Calculated properties

Y5Mg4Ru4 intermetallic (I4/mmm) / r²SCAN / net magnetic moment μ: 0.00 μ_B/atom